{"compound": "HfZrCSb", "space_group": "P-3m1", "method": "DFT-PBEsol", "lowest optical phonon at the zone centre (negative if imaginary) [cm⁻¹]": 69.20}
{"compound": "Mn2VS4(001) slab", "space_group": "C2/m", "system": "t_film = 15.6 Å", "method": "DFT-PBEsol", "work function [eV]": 5.2}
{"compound": "ScIrGa", "space_group": "Pnma", "system": "(100) surface, 6.3 Å film", "method": "HISS", "calculated band gap [eV]": 0.0}
{"compound": "ordered HfGa0.5Al1.5", "space_group": "R-3m", "system": "neutral Al antisite on the Ga site (AlGa), simulation box of 24 atoms", "method": "DFT-r2SCAN", "mean outward shift of the defect site's first shell of neighbours [Å]": 0.003, "largest shift of a host atom [Å]": 0.009}
{"compound": "VMoSi", "space_group": "P-62m", "method": "DFT-r2SCAN", "density of states within about 0.2 eV of the Fermi level [states/eV per atom]": 0.446}
{"compound": "Y3Si", "space_group": "Pnma", "method": "DFT-r2SCAN", "density of states within about 0.4 eV of the Fermi level [states/eV per atom]": 1.097}
{"compound": "MgGaAlSe2Te2", "space_group": "C2", "method": "DFT-HSE06", "mean distance from Te to its 3 nearest neighbours [Å]": 2.675}
{"compound": "Ti3Nb2Ge3", "space_group": "P6_3/mcm", "system": "neutral Nb antisite on the Ge site (NbGe), simulation box of 32 atoms", "method": "DFT-HSE06", "density of states within about 0.4 eV of the Fermi level [states/eV per atom]": 0.505}
{"compound": "Ba4SiGe", "space_group": "R-3m", "system": "(11-20) surface, 8.3 Å film", "method": "DFT-PBEsol", "surface energy [J/m²]": 0.5}
{"compound": "D022 VAl3", "space_group": "I4/mmm", "system": "Au substituting for Al (site 2 of 2), 1 in 27", "method": "DFT (LDA)", "remark": "doubtful: it includes the strain energy of another functional's geometry", "substitution energy [eV]": -0.1}
{"compound": "Ru2CoNi2Al3", "space_group": "R3m", "system": "neutral Ni antisite on the Co site (NiCo), simulation box of 32 atoms", "method": "HSE03", "density of states within about 0.4 eV of the Fermi level [states/eV per atom]": 0.273, "spin polarisation near the Fermi level [%]": -13.75, "net spin moment of the cell [μB]": 12.27, "largest spin moment on one atom [μB]": 2.351}
{"compound": "FeSi-type PdAl", "system": "Zn substitutional on Al (ZnAl), 1-in-16 replacement", "method": "DFT (LDA)", "remark": "doubtful: it includes the strain energy of another functional's geometry", "substitution energy [eV]": 0.8}
{"compound": "CrRh8(100) slab", "space_group": "I4/mmm", "system": "t_film = 8.0 Å", "method": "DFT-r2SCAN", "work function [eV]": 4.4}
{"compound": "Cr4N", "space_group": "Fdd2", "system": "(110) surface, 9.4 Å film", "method": "DFT (LDA)", "density of states within about 0.2 eV of the Fermi level [states/eV per atom]": 0.968}
{"compound": "Y6SbP2Se3", "space_group": "P-1", "system": "As substitutional on P (AsP), 1-in-6 replacement", "method": "MACE-MPA-0 (machine-learned potential)", "substitution energy [eV]": 0.3}
{"compound": "BaIrRhSi2(100) slab", "space_group": "I-4m2", "system": "t_film = 8.2 Å", "method": "WC", "density of states within about 0.2 eV of the Fermi level [states/eV per atom]": 0.477}
{"compound": "Hf3VC4", "space_group": "Pm-3m", "system": "neutral C vacancy (next to 6 Hf), 32-atom cell", "method": "DFT-r2SCAN", "density of states within about 0.4 eV of the Fermi level [states/eV per atom]": 0.386}
{"compound": "cubic perovskite BaMoO3", "system": "Si substitutional on Mo (SiMo), 1-in-8 replacement", "method": "rev-vdW-DF2", "remark": "doubtful", "substitution energy [eV]": -0.2}
{"compound": "ordered In0.125Ga0.75Al0.125Sb", "space_group": "P1", "system": "neutral In antisite on the Sb site (InSb) (site 5 of 8), 32-atom supercell, elemental reference states", "method": "WC", "remark": "doubtful: it includes the strain energy of another functional's geometry", "formation energy [eV]": 1.2}
{"compound": "Sn2Si5CGe6", "space_group": "P1", "system": "neutral C antisite on the Ge site (CGe) (site 5 of 6), 28-atom supercell, elemental reference states", "method": "MACE-MPA-0 (machine-learned potential)", "formation energy [eV]": 1.7}
{"compound": "ScHfRhZn", "space_group": "F-43m", "system": "Ag substitutional on Rh (AgRh), 1-in-8 replacement", "method": "SevenNet-l3i5 (machine-learned potential)", "substitution energy [eV]": 1.7}
{"compound": "GdAl", "system": "slab model of the (110) surface, ca. 8 Å thick, outermost aluminum exchanged for magnesium", "method": "DFT-r2SCAN", "work function [eV]": 3.8}
{"compound": "SrMn2SiGe", "space_group": "Cmcm", "method": "HSE03", "calculated band gap [eV]": 0.0}
{"compound": "Li2MnF5", "space_group": "C2/c", "method": "DFT-PBEsol", "largest spin moment on one atom [μB]": 3.312}
{"compound": "SrCaGa4", "space_group": "F-43m", "system": "neutral Sr vacancy, 48-atom cell", "method": "DFT-HSE06", "remark": "doubtful", "density of states within about 0.4 eV of the Fermi level [states/eV per atom]": 0.464}
{"compound": "Sr2AlNbO6", "space_group": "Fm-3m", "system": "Mo substituting for Nb, 1 in 4", "method": "DFT-PBEsol", "remark": "doubtful", "substitution energy [eV]": 3.3}
{"compound": "W2Ga2Al7", "space_group": "C2/m", "system": "(010) surface, 8.1 Å film", "method": "DFT-r2SCAN", "work function [eV]": 4.1}
{"compound": "Zr2PtNi3Si4", "space_group": "P-4m2", "system": "neutral Zr antisite on the Ni site (ZrNi) (5-fold site), simulation box of 40 atoms", "method": "DFT-r2SCAN", "mean outward shift of the defect site's first shell of neighbours [Å]": 0.302, "largest shift of a host atom [Å]": 0.421}
{"compound": "Sr3Cu2In4", "space_group": "C2/m", "method": "PET-MAD-S 1.6 (machine-learned potential)", "lowest optical phonon at the zone centre (negative if imaginary) [cm⁻¹]": 43.22}
{"compound": "Rh3Ga(111) slab", "space_group": "Pm-3m", "system": "t_film = 10.9 Å", "method": "DFT (LDA)", "surface energy [J/m²]": 2.0}
{"compound": "platinum(II) sulfide", "space_group": "P4_2/m", "system": "Mo substitutional on Pt (MoPt) (site 3 of 3), 1-in-16 replacement", "method": "DFT-r2SCAN", "lattice constant a [Å]": 6.457, "lattice constant c [Å]": 6.681, "mean distance from the doped site to its 4 nearest neighbours [Å]": 2.471, "change in volume per atom [%]": 1.205}
{"compound": "Ba2ScPd4Sb3", "space_group": "C222", "method": "DFT-r2SCAN", "lattice constant a [Å]": 6.577, "lattice constant b [Å]": 6.595, "lattice constant c [Å]": 11.15}